Crystal, Functional, Remark, Rate per path of hopping in the easiest direction (25 °C) [s⁻¹], Rate per path of hopping in the easiest direction (100 °C) [s⁻¹], Rate per path of hopping in the easiest direction (250 °C) [s⁻¹], Rate per path of hopping in the easiest direction (400 °C) [s⁻¹]
a single Co adatom on Cu(100) with Mn in a quarter of its top layer, transition-state theory on PBEsol, not checked against measurements; a lower route may have been missed; the added element's arrangement is assumed, 0.029, 21, 37000, 2.3e+06
isolated Cu adatom on Mo(110) with 25% Si in the top layer, transition-state theory on RPBE with r2SCAN+rVV10's prefactor, not checked against measurements; the added element's arrangement is assumed, 1.3e+07, 1.5e+08, 2.6e+09, 1.2e+10
adsorbed Mo monomer on a pseudomorphic Au double layer on Ru(0001), transition-state theory on PBEsol, "not checked against measurements; the added element's arrangement is assumed; the prefactor is assumed, and may be tenfold off", 2.2e+06, 5.4e+07, 2.3e+09, 1.9e+10